Simulation summary

According to HSE06 on r2SCAN+rVV10 geometries, sphalerite-type GaN with Er occupying 33.3% of the cation sublattice (zero pressure, one Ga₃₂Er₁₆N₄₈ SQS) (remark: not checked against measurements) has a total energy relative to the wurtzite structure of 72.9 meV per formula unit.

According to HISS, an O vacancy near the interface of SiO2 on relaxed Si0.25Ge0.75(001) (0.1 Å into the Si0.25Ge0.75 from interface 1, total charge 0, reaction: Si-Si + H2O → Si-OH + H-Si) (remark: one path at one site in one model; not checked against measurements) has an initial-state energy relative to the isolated neutral site and gas-phase H₂O of 0.06 eV, an energy of the transition state with respect to the neutral site plus free H₂O of 2.48 eV and a final-state energy, EFS, with the bare neutral site and H₂O in the gas phase as the energy zero of 0.27 eV.

According to RPBE//rev-vdW-DF2, PF3 adsorbed on Co(0001) (remark: the same calculation in rev-vdW-DF2 missed its lab check on binding energies) has an adsorption free energy in the harmonic approximation at 200 °C and 10 Pa of 0.41 eV, an adsorption free energy in the harmonic approximation at 300 °C and 10 Pa of 0.66 eV and an adsorption free energy in the harmonic approximation at 400 °C and 10 Pa of 0.90 eV.

At the HSE06 level, V_O–N complex near the a-Al₂O₃/a-InGaZnO₄ interface (2.4 angstroms inside the InGaZnO₄ (amorphous) from interface 1) (remark: one site in one model; this method missed its lab check) shows an A_iso(14N) of the atom with the highest spin population, q = 0 of 31.5 MHz.